DFT results

| Formula | Symmetry | Case | experimental value | Method | Remark | Result |
|---|---|---|---|---|---|---|
| monoclinic Ti3CN2 | C2/c | - | - | DFT-PBE | doubtful: it includes the strain energy of another functional's geometry | E_form -1.64 eV atom⁻¹ |
| tetragonal AgInI2 (silver indium iodide) | I4/mcm | - | - | DFT-PBEsol | - | elastic Debye temperature θD 125.8 K |
| hexagonal Ca2Y2CAs2 | P-6m2 | Se dopant on an As site, with 25% selenium | - | DFT (LDA) | doubtful | density of states within about 0.4 eV of the Fermi energy 0.353 states/eV per atom |
| Sb2SeTe2 | P1 | neutral Sb vacancy (site 6 of 6), 30-atom cell, from the pure elements | - | PET-MAD-S 1.6+D3(BJ) (machine-learned potential) | - | defect formation energy 1.27 eV |
| double perovskite Ba2ScNbO6 | - | La dopant on a Ba site, substituted fraction x = 1/6 | - | MACE-MPA-0 (machine-learned potential) | - | substitution energy -1.10 eV |
| tetragonal Y2CaSe4 (yttrium calcium selenide) | I41/amd | Zr dopant on an Y site, substituted fraction x = 1/8 | - | DFT-PBE | doubtful: the moment doesn't fit the electron count, so bands are partly filled on this k-mesh | net spin magnetisation per cell 0.778 μ_B; largest atomic spin magnetic moment 0.384 μ_B |
| triclinic SiO2 | P1 | - | SiO2 (amorphous): electronic permittivity 2.098 (extrapolated from visible refractive index, refractive index dispersion); SiO2 (quartz, P3121): refractive index 1.553 (at 589.3 nm, 293 K) | r²SCAN+D3(BJ)-ATM | - | mean clamped-ion dielectric constant 1.981; isotropically averaged refractive index n(λ → ∞) 1.408 |
| tetragonal AlWMo intermetallic | I4mm | (100) surface, d_slab = 8.1 Å | - | DFT-PBEsol | - | γ_surf 3.07 J/m^2 |
| orthorhombic ZnSiN2 | Pna21 | (100) surface, 13.1 Å film | - | AM05 | doubtful: it includes the strain energy of another functional's geometry | γ_surf 2.21 J/m^2 |
| tetragonal Ta3NbC4 (tantalum niobium carbide) | I4/mmm | neutral C vacancy (next to 1 Nb and 5 Ta), 32-atom supercell, elemental reference states | - | DFT-PBE | doubtful: it includes the strain energy of another functional's geometry | defect formation energy 0.81 eV |
| trigonal SrGeTeS6 | P312 | - | - | DFT-PBEsol | doubtful: it includes the strain energy of another functional's geometry | E_form -0.36 eV atom⁻¹ |
| Bi2Sb4Te9 | C2/m | sheet, 1 layer | - | PET-OMAD-S+D3(BJ) (machine-learned potential) | - | cleavage energy Ecl 0.76 J/m^2 |
| TiAl2 | Cmmm | (010) surface, 6.1 Å film | - | DFT-r2SCAN | - | γ_surf 1.71 J/m^2 |
| Fe2Co2PtNi | Amm2 | - | - | PET-OMat-S (machine-learned potential) | - | Hill shear modulus 69.81 GPa; E_Hill 183.8 GPa |
| HfO2 (hafnium oxide) | - | neutral O vacancy in a sheet, simulation box of 36 atoms | - | DFT-PBE | doubtful | valence band maximum below the vacuum level 4.65 eV |
| rhombohedral ZnZrO3 (zinc zirconium oxide) | R3c | (11-20) surface, d_slab = 7.9 Å | - | DFT-PBEsol | - | valence band maximum below the vacuum level 6.50 eV |
| monoclinic Sb2As2Se3Te3 | Cm | neutral Te vacancy (site 2 of 3), 30-atom supercell, elemental reference states | - | PBE+D3(BJ) | - | defect formation energy 1.36 eV |
| Ta2Sn2Se7S | - | 2D sheet | - | DFT-PBEsol | - | mean nearest-neighbor separation 2.567 Å; vertical height h between the lowest and highest atoms 3.173 Å; a-axis length 7.188 Å; b-axis lattice constant 13.44 Å; mean interatomic distance between sulfur and its 3 nearest neighbouring atoms 2.548 Å; mean interatomic distance between selenium and its 3 nearest neighbouring atoms 2.670 Å |
| orthorhombic Cd4Zn4S6TeSe | Fmm2 | - | - | PET-OMat-S (machine-learned potential) | - | E_form -0.66 eV atom⁻¹ |
| monoclinic Ga3AlN2P2 | Cm | neutral Al vacancy, 32-atom supercell, elemental reference states | - | DFT-PBEsol | - | defect formation energy 3.78 eV |
| Hf4CN3 | R-3m | B substituting for N (site 1 of 2), 1 in 12 | - | DFT-r2SCAN | - | density of states within about 0.4 eV of the Fermi energy 0.229 states/eV per atom |
| tetragonal GeSiN2 | I-42d | - | - | PET-OMat-S (machine-learned potential) | - | E_form -0.25 eV atom⁻¹ |
| Mg3NP | Pnma | (100) surface, 5.9 Å film | - | DFT-PBE | - | EA 2.63 eV |
| monoclinic GaAl2BN4 | Pm | neutral Ga vacancy, 32-atom supercell, elemental reference states | - | r²SCAN+rVV10 | - | defect formation energy 6.55 eV |